DFT results

We ran DFT (r2SCAN) on the (1 1 0) face of Ti2CoCu (space group P4mm, No. 99) (film thickness 4.3 Å) and found that its mean NN distance is 2.357 Å, its film thickness t from the outermost nuclear positions is 2.304 Å and its closest atom–atom distance is 2.245 Å.

When the (1 1 0) face of GaSnBi (space group I4mm, No. 107) (film thickness 12.2 Å) is calculated with DFT (r2SCAN), the mean NN distance is 2.958 Å, the film thickness t from the outermost nuclear positions is 9.888 Å and the closest atom–atom distance is 2.780 Å.

When the (0 1 0) face of ordered Rb0.5K0.5C (space group Pnma, No. 62) (film thickness 11.4 Å) is calculated with hybrid DFT (HSE06), the mean NN distance is 2.101 Å, the film thickness t from the outermost nuclear positions is 8.863 Å and the closest atom–atom distance is 1.256 Å.

We ran DFT (r2SCAN) on the (111) surface of Rb2WBr6 (space group Fm-3m) (11.9 Å film) and found that its mean NN distance is 2.774 Å, its film thickness t from the outermost nuclear positions is 9.009 Å and its closest atom–atom distance is 2.528 Å.